Computed values

amorphous In-Ga-Zn oxide (In:Ga:Zn = 2:1:1), In atom (bonded to 6 O; 2.77 Å from the defect) at interstitial H (charge -1; as H on metal; nearest metals In at 1.8 Å, In at 2.1 Å, In at 2.8 Å, Ga at 3.1 Å and In at 3.2 Å) / LAK on r²SCAN geometries (remark: such values missed their lab check, which had only other elements; a learned potential made the glass; usually not the lowest form at this charge) / ¹¹⁵In quadrupolar coupling constant C_Q 272 MHz
a-InGaZnO (In:Ga:Zn = 2:1:2), In atom (bonded to 5 O at 2.08 to 2.22 Å), non-defective cell, melt-quench realization 5 / r²SCAN with semicore states (remark: such values missed their lab check, which had only other elements; a learned potential made the glass) / ¹¹⁵In quadrupolar coupling constant C_Q 183 MHz
amorphous In-Zn oxide (In:Zn = 1:1), In atom (bonded to 5 O; to 6 O without the defect; 3.53 Å from the defect) at an O vacancy (charge +2; the missing O was bonded to 3 In and 1 Zn; nearest metals In at 2.0 Å, Zn at 2.2 Å, In at 2.4 Å, In at 2.5 Å and In at 3.5 Å) / DFT (r2SCAN) (remark: such values missed their lab check, which had only other elements; a learned potential made the glass; the sign means little, as η is near 1) / ¹¹⁵In quadrupolar coupling constant C_Q 186 MHz / asymmetry parameter of the nuclear quadrupole interaction 0.93
amorphous indium-zinc oxide (5:1 In:Zn), In atom (bonded to 4 O and 1 H; to 5 O without the defect; 1.99 Å from the defect) at an O vacancy with one H 3.7 Å away (charge -1; as H on metal; the missing O was bonded to 3 In; the metals nearest to the vacant site are In at 1.9 Å, In at 2.0 Å, In at 2.4 Å, In at 2.7 Å and Zn at 4.0 Å) / DFT (r2SCAN) (remark: such values missed their lab check, which had only other elements; a learned potential made the glass; the structure isn't a minimum in HSE06; it may ionize in a larger cell; metals trap two of the electrons, and in HSE06 such forms are almost never as stable as charge +1) / ¹¹⁵In quadrupolar coupling constant C_Q 188 MHz / asymmetry parameter of the nuclear quadrupole interaction 0.89